Relaxed structures from a DFT study of Al on Si's site at the 90° Shockley partial in Si (Fd-3m)

They can include metastable forms and reference structures, such as a clean host or a free molecule. Learned potentials proposed many of the starting structures, and made any amorphous part.

The defect in the dipole's cell (AlSi575, charge +1), relaxed in r2SCAN:
576
Lattice="18.8433 -18.9121 -0.0004 21.0148 18.9121 -0.0003 0 0 15.3992" pbc="T T T"
Si 16.448 -12.989 0.049
Si 23.081 -12.991 0.046
Si 18.665 -12.204 0.041
Si 25.257 -12.157 0.036
Si 11.942 -9.836 0.034
Si 14.173 -9.035 0
Si 9.708 -5.787 0.049
Si 30.714 5.847 0.048
Si 26.26 9.058 0.001
Si 21.792 9.85 -0.002
Si 28.498 9.862 0.034
Si 15.17 12.171 0.037
Si 21.759 12.213 0.044
Si 17.347 13 0.047
Si 21.009 -16.15 0.106
Si 16.55 -15.352 0.094
Si 7.477 -6.653 0.054
Si 9.697 -3.372 0.07
Si 31.779 -2.867 0.129
Si 5.071 -2.747 0.113
Si 35.349 2.76 0.111
Si 8.649 2.895 0.13
Al 30.719 3.367 0.075
Si 4.345 3.567 0.105
Si 32.938 6.688 0.052
Si 23.975 12.998 0.052
Si 17.242 15.354 0.106
Si 23.872 15.36 0.099
Si 19.422 16.163 0.109
Si 37.942 -0.39 0.2
Si 2.482 0.403 0.2
Si 4.739 -0.392 0.265
Si 35.684 0.403 0.269
Si 31.348 -0.584 0.539
Si 9.09 0.618 0.534
Si 29.065 -0.603 1.412
Si 11.361 0.626 1.422
Si 15.745 -0.396 1.686
Si 22.414 -0.383 1.748
Si 18.006 0.394 1.747
Si 24.673 0.407 1.685
Si 26.372 -5.92 1.839
Si 26.437 -3.581 1.798
Si 13.15 -3.473 1.823
Si 19.9 -3.539 1.823
Si 28.651 -2.886 1.78
Si 15.449 -2.741 1.815
Si 22.134 -2.734 1.811
Si 18.287 2.745 1.81
Si 24.961 2.756 1.824
Si 11.778 2.908 1.78
Si 20.521 3.549 1.821
Si 27.254 3.476 1.808
Si 13.992 3.595 1.797
Si 14.056 5.934 1.84
Si 15.292 -9.837 1.928
Si 21.945 -9.842 1.916
Si 28.521 -9.796 1.862
Si 17.522 -9.055 1.917
Si 24.143 -9.036 1.905
Si 30.74 -6.785 1.857
Si 17.558 -6.689 1.873
Si 24.166 -6.69 1.863
Si 13.085 -5.853 1.878
Si 19.79 -5.9 1.864
Si 20.636 5.911 1.865
Si 27.347 5.861 1.875
Si 16.262 6.703 1.862
Si 22.869 6.7 1.872
Si 9.688 6.799 1.858
Si 16.285 9.049 1.906
Si 22.904 9.065 1.919
Si 11.907 9.811 1.862
Si 25.136 9.848 1.93
Si 18.482 9.853 1.918
Si 17.693 -16.139 2.028
Si 19.895 -15.35 2.022
Si 13.082 -13.018 1.976
Si 19.782 -12.992 1.972
Si 15.309 -12.211 1.967
Si 21.982 -12.199 1.964
Si 10.814 -9.022 1.959
Si 10.828 -6.619 1.962
Si 32.92 -5.976 1.966
Si 6.322 -5.884 1.985
Si 32.856 -3.643 2.04
Si 6.247 -3.512 2.025
Si 34.994 -2.763 2.044
Si 8.469 -2.649 2.031
Si 5.441 2.768 2.04
Si 34.191 3.517 2.041
Si 7.571 3.66 2.042
Si 7.508 5.992 1.968
Si 29.599 6.658 1.954
Si 29.603 9.05 1.972
Si 18.445 12.21 1.967
Si 25.111 12.22 1.972
Si 20.645 13.003 1.975
Si 20.534 15.362 2.026
Si 22.736 16.152 2.032
Si 1.41 -0.398 2.118
Si 39.017 0.411 2.119
Si 31.997 2.628 2.068
Si 34.628 -0.421 2.22
Si 5.807 0.421 2.214
Si 8.086 -0.313 2.394
Si 32.357 0.311 2.421
Si 12.375 -0.306 3.416
Si 28.056 0.324 3.41
Si 25.76 -0.389 3.582
Si 14.668 0.405 3.587
Si 29.649 -3.745 3.731
Si 16.552 -3.538 3.747
Si 23.206 -3.524 3.739
Si 18.811 -2.751 3.743
Si 25.428 -2.733 3.714
Si 12.026 -2.647 3.74
Si 19.083 -0.398 3.679
Si 21.336 0.409 3.679
Si 14.999 2.749 3.715
Si 28.406 2.667 3.726
Si 21.604 2.762 3.747
Si 17.22 3.538 3.738
Si 23.86 3.549 3.749
Si 10.776 3.757 3.73
Si 18.637 -9.838 3.847
Si 25.226 -9.823 3.835
Si 14.166 -9.049 3.849
Si 20.852 -9.047 3.836
Si 27.424 -9.047 3.788
Si 14.197 -6.667 3.808
Si 20.885 -6.686 3.793
Si 27.426 -6.727 3.768
Si 29.646 -6.049 3.769
Si 16.45 -5.902 3.793
Si 23.1 -5.883 3.782
Si 17.328 5.896 3.783
Si 23.976 5.914 3.794
Si 10.78 6.062 3.772
Si 13 6.74 3.768
Si 19.542 6.698 3.793
Si 26.232 6.676 3.801
Si 13.003 9.061 3.79
Si 19.576 9.059 3.839
Si 15.202 9.836 3.834
Si 21.791 9.85 3.848
Si 16.452 -12.985 3.898
Si 23.081 -12.991 3.895
Si 18.669 -12.2 3.891
Si 25.256 -12.158 3.886
Si 11.928 -9.849 3.882
Si 7.475 -6.645 3.909
Si 9.708 -5.785 3.899
Si 9.698 -3.371 3.92
Si 30.749 3.376 3.921
Si 30.717 5.796 3.887
Si 32.947 6.664 3.898
Si 26.26 9.059 3.851
Si 28.494 9.874 3.89
Si 15.171 12.171 3.886
Si 21.759 12.213 3.895
Si 17.348 13 3.899
Si 23.975 12.998 3.902
Si 23.872 15.36 3.949
Si 21.008 -16.151 3.956
Si 16.572 -15.346 3.953
Si 31.779 -2.893 3.985
Si 5.071 -2.747 3.963
Si 2.482 0.403 4.05
Si 35.379 2.766 3.965
Si 8.65 2.896 3.979
Si 4.345 3.567 3.954
Si 17.243 15.354 3.96
Si 19.423 16.163 3.96
Si 4.739 -0.392 4.115
Si 37.948 -0.391 4.052
Si 35.694 0.406 4.118
Si 31.34 -0.619 4.393
Si 9.09 0.618 4.384
Si 29.064 -0.613 5.268
Si 11.36 0.626 5.272
Si 15.744 -0.397 5.536
Si 24.682 0.409 5.532
Si 26.434 -3.582 5.648
Si 28.648 -2.895 5.63
Si 22.42 -0.382 5.596
Si 18.005 0.394 5.597
Si 11.777 2.908 5.63
Si 13.99 3.595 5.647
Si 28.522 -9.797 5.712
Si 30.74 -6.785 5.707
Si 17.559 -6.689 5.723
Si 24.166 -6.69 5.712
Si 13.084 -5.855 5.728
Si 19.791 -5.899 5.713
Si 26.372 -5.921 5.688
Si 13.149 -3.475 5.672
Si 19.902 -3.538 5.672
Si 15.448 -2.743 5.665
Si 22.138 -2.733 5.66
Si 18.284 2.745 5.662
Si 24.978 2.755 5.663
Si 20.518 3.55 5.673
Si 27.281 3.485 5.662
Si 14.055 5.934 5.69
Si 20.635 5.911 5.715
Si 27.343 5.866 5.725
Si 16.261 6.703 5.711
Si 22.868 6.701 5.723
Si 9.688 6.799 5.708
Si 11.907 9.811 5.712
Si 13.087 -13.016 5.83
Si 19.783 -12.99 5.822
Si 15.314 -12.21 5.818
Si 21.984 -12.198 5.814
Si 15.291 -9.837 5.779
Si 21.946 -9.841 5.766
Si 17.523 -9.055 5.766
Si 10.815 -9.025 5.808
Si 24.143 -9.036 5.755
Si 10.827 -6.621 5.811
Si 32.922 -5.983 5.819
Si 6.321 -5.88 5.838
Si 7.508 5.992 5.818
Si 29.601 6.63 5.803
Si 16.284 9.049 5.756
Si 29.61 9.036 5.808
Si 22.903 9.066 5.769
Si 25.135 9.848 5.78
Si 18.482 9.853 5.768
Si 18.445 12.21 5.818
Si 25.111 12.22 5.822
Si 20.645 13.003 5.825
Si 17.703 -16.139 5.883
Si 19.902 -15.348 5.875
Si 32.859 -3.652 5.896
Si 6.246 -3.51 5.877
Si 34.988 -2.754 5.892
Si 8.469 -2.648 5.881
Si 31.953 2.664 5.886
Si 5.443 2.768 5.889
Si 34.181 3.523 5.869
Si 7.573 3.661 5.891
Si 20.535 15.362 5.877
Si 22.736 16.152 5.882
Si 1.412 -0.399 5.97
Si 39.021 0.411 5.971
Si 34.62 -0.406 6.065
Si 5.808 0.421 6.063
Si 8.087 -0.312 6.244
Si 32.338 0.326 6.25
Si 12.373 -0.307 7.266
Si 28.055 0.319 7.265
Si 25.759 -0.39 7.434
Si 14.666 0.404 7.436
Si 19.085 -0.398 7.527
Si 21.34 0.409 7.526
Si 27.425 -9.046 7.638
Si 20.885 -6.686 7.643
Si 27.427 -6.725 7.618
Si 29.648 -6.047 7.619
Si 16.45 -5.902 7.643
Si 23.1 -5.883 7.632
Si 29.651 -3.742 7.582
Si 16.552 -3.538 7.596
Si 23.206 -3.524 7.589
Si 18.813 -2.751 7.592
Si 25.428 -2.735 7.564
Si 12.025 -2.648 7.589
Si 14.996 2.748 7.564
Si 28.401 2.662 7.586
Si 21.613 2.762 7.592
Si 17.216 3.538 7.587
Si 23.875 3.549 7.593
Si 10.775 3.757 7.581
Si 17.326 5.897 7.633
Si 23.977 5.913 7.643
Si 10.78 6.062 7.622
Si 13 6.739 7.619
Si 19.541 6.698 7.643
Si 13.003 9.06 7.64
Si 16.452 -12.986 7.749
Si 23.083 -12.99 7.745
Si 18.669 -12.201 7.741
Si 25.257 -12.157 7.736
Si 11.928 -9.849 7.733
Si 18.636 -9.838 7.697
Si 25.227 -9.822 7.685
Si 14.167 -9.049 7.7
Si 20.852 -9.047 7.686
Si 14.197 -6.667 7.658
Si 9.707 -5.788 7.748
Si 30.716 5.8 7.747
Si 26.232 6.677 7.656
Si 19.575 9.059 7.688
Si 26.26 9.059 7.701
Si 15.203 9.833 7.686
Si 21.79 9.851 7.698
Si 28.498 9.859 7.734
Si 15.172 12.167 7.739
Si 21.758 12.214 7.744
Si 17.346 13.004 7.748
Si 21.017 -16.149 7.805
Si 16.558 -15.348 7.795
Si 7.477 -6.654 7.754
Si 9.697 -3.373 7.769
Si 31.779 -2.882 7.83
Si 5.07 -2.744 7.813
Si 35.357 2.762 7.81
Si 8.649 2.896 7.83
Si 30.732 3.385 7.767
Si 4.351 3.568 7.804
Si 32.948 6.664 7.752
Si 23.974 12.998 7.752
Si 17.239 15.359 7.808
Si 23.873 15.36 7.799
Si 19.421 16.164 7.809
Si 37.945 -0.389 7.9
Si 2.485 0.404 7.901
Si 4.74 -0.39 7.965
Si 35.687 0.406 7.969
Si 31.34 -0.604 8.239
Si 9.09 0.618 8.234
Si 29.065 -0.612 9.124
Si 11.36 0.626 9.122
Si 15.743 -0.397 9.384
Si 22.419 -0.382 9.446
Si 18.004 0.394 9.445
Si 24.681 0.408 9.384
Si 26.372 -5.92 9.538
Si 26.435 -3.581 9.499
Si 13.149 -3.475 9.522
Si 19.902 -3.538 9.521
Si 28.65 -2.895 9.482
Si 15.448 -2.743 9.514
Si 22.137 -2.733 9.51
Si 18.284 2.745 9.508
Si 24.977 2.755 9.514
Si 11.777 2.908 9.48
Si 20.517 3.55 9.516
Si 27.28 3.484 9.523
Si 13.99 3.595 9.497
Si 14.055 5.934 9.54
Si 15.291 -9.837 9.629
Si 21.947 -9.841 9.616
Si 28.522 -9.797 9.562
Si 17.523 -9.054 9.616
Si 24.144 -9.035 9.604
Si 30.74 -6.785 9.557
Si 17.558 -6.689 9.573
Si 24.166 -6.69 9.562
Si 13.084 -5.855 9.578
Si 19.791 -5.899 9.563
Si 20.635 5.911 9.563
Si 27.342 5.865 9.58
Si 16.261 6.702 9.562
Si 22.868 6.701 9.572
Si 9.688 6.799 9.558
Si 16.285 9.048 9.607
Si 22.903 9.066 9.618
Si 11.907 9.81 9.562
Si 25.135 9.848 9.63
Si 18.482 9.853 9.617
Si 17.705 -16.139 9.722
Si 19.903 -15.348 9.718
Si 13.087 -13.015 9.684
Si 19.784 -12.99 9.672
Si 15.315 -12.21 9.669
Si 21.984 -12.197 9.663
Si 10.814 -9.025 9.66
Si 10.827 -6.621 9.661
Si 32.921 -5.979 9.667
Si 6.321 -5.881 9.682
Si 32.855 -3.647 9.743
Si 6.246 -3.51 9.723
Si 34.987 -2.753 9.743
Si 8.469 -2.648 9.731
Si 31.953 2.664 9.721
Si 5.442 2.768 9.741
Si 34.181 3.523 9.723
Si 7.572 3.661 9.743
Si 7.508 5.992 9.668
Si 29.601 6.631 9.665
Si 29.61 9.036 9.661
Si 18.445 12.21 9.666
Si 25.111 12.22 9.671
Si 20.644 13.003 9.675
Si 20.535 15.362 9.725
Si 22.736 16.152 9.731
Si 1.411 -0.399 9.818
Si 39.02 0.411 9.819
Si 34.618 -0.404 9.918
Si 5.808 0.421 9.914
Si 8.087 -0.312 10.094
Si 32.336 0.329 10.102
Si 12.374 -0.306 11.116
Si 28.053 0.321 11.119
Si 25.758 -0.39 11.286
Si 14.668 0.405 11.286
Si 29.649 -3.746 11.434
Si 16.552 -3.538 11.445
Si 23.205 -3.525 11.439
Si 18.811 -2.751 11.441
Si 25.427 -2.735 11.415
Si 12.026 -2.647 11.439
Si 19.082 -0.399 11.376
Si 21.335 0.409 11.374
Si 14.999 2.748 11.414
Si 28.403 2.663 11.445
Si 21.603 2.762 11.437
Si 17.22 3.537 11.437
Si 23.858 3.55 11.436
Si 10.775 3.757 11.431
Si 18.637 -9.837 11.546
Si 25.226 -9.823 11.535
Si 20.853 -9.047 11.535
Si 27.424 -9.048 11.488
Si 14.197 -6.667 11.507
Si 20.885 -6.686 11.493
Si 27.426 -6.728 11.468
Si 29.646 -6.05 11.47
Si 16.45 -5.902 11.492
Si 23.1 -5.884 11.481
Si 17.328 5.896 11.483
Si 23.976 5.914 11.492
Si 10.78 6.062 11.472
Si 13 6.74 11.469
Si 19.542 6.698 11.492
Si 26.231 6.677 11.51
Si 13.003 9.061 11.49
Si 19.576 9.059 11.537
Si 26.26 9.06 11.55
Si 15.202 9.836 11.535
Si 21.791 9.85 11.548
Si 16.574 -15.346 11.635
Si 16.453 -12.985 11.6
Si 23.081 -12.991 11.595
Si 18.669 -12.2 11.591
Si 25.256 -12.158 11.586
Si 11.928 -9.849 11.585
Si 14.166 -9.048 11.55
Si 7.475 -6.646 11.6
Si 9.708 -5.786 11.598
Si 9.698 -3.371 11.619
Si 30.744 3.378 11.611
Si 30.716 5.797 11.606
Si 32.947 6.664 11.605
Si 28.494 9.873 11.579
Si 15.17 12.172 11.588
Si 21.759 12.213 11.594
Si 17.347 13.002 11.596
Si 23.975 12.998 11.602
Si 23.872 15.36 11.648
Si 21.008 -16.151 11.656
Si 31.775 -2.883 11.678
Si 5.071 -2.747 11.662
Si 37.945 -0.39 11.748
Si 2.483 0.403 11.75
Si 35.381 2.767 11.654
Si 8.65 2.896 11.68
Si 4.344 3.567 11.654
Si 17.242 15.356 11.655
Si 19.422 16.163 11.658
Si 4.739 -0.392 11.815
Si 35.692 0.408 11.818
Si 31.336 -0.607 12.092
Si 9.091 0.618 12.084
Si 29.057 -0.612 12.981
Si 11.361 0.626 12.972
Si 15.745 -0.396 13.235
Si 24.671 0.407 13.232
Si 26.432 -3.584 13.349
Si 28.647 -2.896 13.331
Si 22.413 -0.383 13.293
Si 18.006 0.394 13.295
Si 11.778 2.908 13.33
Si 13.992 3.595 13.347
Si 28.521 -9.796 13.412
Si 30.74 -6.784 13.408
Si 17.558 -6.689 13.422
Si 24.165 -6.692 13.412
Si 13.085 -5.853 13.427
Si 19.79 -5.9 13.412
Si 26.371 -5.922 13.388
Si 13.15 -3.473 13.371
Si 19.9 -3.539 13.371
Si 15.449 -2.741 13.364
Si 22.134 -2.734 13.359
Si 18.287 2.745 13.359
Si 24.958 2.756 13.351
Si 20.521 3.549 13.369
Si 27.248 3.477 13.369
Si 14.056 5.934 13.39
Si 20.636 5.911 13.414
Si 27.346 5.862 13.429
Si 16.262 6.703 13.411
Si 22.868 6.7 13.422
Si 9.688 6.8 13.408
Si 11.907 9.811 13.412
Si 13.083 -13.018 13.539
Si 19.782 -12.992 13.522
Si 15.309 -12.21 13.518
Si 21.982 -12.199 13.513
Si 15.292 -9.836 13.479
Si 21.945 -9.842 13.466
Si 17.523 -9.055 13.466
Si 10.814 -9.022 13.51
Si 24.142 -9.037 13.454
Si 10.828 -6.619 13.51
Si 32.92 -5.975 13.517
Si 6.322 -5.884 13.534
Si 31.996 2.649 13.535
Si 7.508 5.992 13.518
Si 29.599 6.656 13.515
Si 16.285 9.049 13.456
Si 29.604 9.048 13.498
Si 22.904 9.065 13.468
Si 25.136 9.848 13.48
Si 18.482 9.853 13.467
Si 18.445 12.21 13.515
Si 25.111 12.22 13.521
Si 20.645 13.003 13.525
Si 17.694 -16.14 13.578
Si 19.895 -15.35 13.572
Si 32.855 -3.642 13.593
Si 6.247 -3.512 13.574
Si 34.992 -2.759 13.59
Si 8.469 -2.649 13.581
Si 5.441 2.768 13.59
Si 34.192 3.517 13.551
Si 7.571 3.66 13.592
Si 20.534 15.362 13.575
Si 22.736 16.152 13.581
Si 1.409 -0.399 13.668
Si 39.017 0.411 13.668
Si 34.623 -0.415 13.761
Si 5.807 0.421 13.763
Si 8.087 -0.313 13.944
Si 32.356 0.332 13.935
Si 12.375 -0.306 14.966
Si 28.007 0.308 14.967
Si 25.735 -0.413 15.134
Si 14.668 0.404 15.136
Si 19.085 -0.397 15.227
Si 21.338 0.41 15.226
Si 27.425 -9.045 15.338
Si 20.881 -6.69 15.343
Si 27.428 -6.725 15.318
Si 29.648 -6.044 15.32
Si 16.454 -5.897 15.342
Si 23.094 -5.89 15.331
Si 29.654 -3.739 15.283
Si 16.555 -3.534 15.296
Si 23.195 -3.534 15.289
Si 18.814 -2.749 15.292
Si 25.413 -2.749 15.265
Si 12.026 -2.647 15.289
Si 28.341 2.631 15.274
Si 14.999 2.748 15.264
Si 21.61 2.763 15.292
Si 17.22 3.538 15.287
Si 23.869 3.548 15.293
Si 10.775 3.757 15.28
Si 17.328 5.896 15.332
Si 23.977 5.913 15.343
Si 10.78 6.062 15.321
Si 13.001 6.739 15.318
Si 19.542 6.698 15.342
Si 13.003 9.06 15.34
Si 18.634 -9.841 15.396
Si 25.226 -9.822 15.385
Si 20.849 -9.051 15.385
Si 14.203 -6.658 15.357
Si 26.232 6.677 15.356
Si 19.576 9.059 15.388
Si 15.202 9.836 15.384
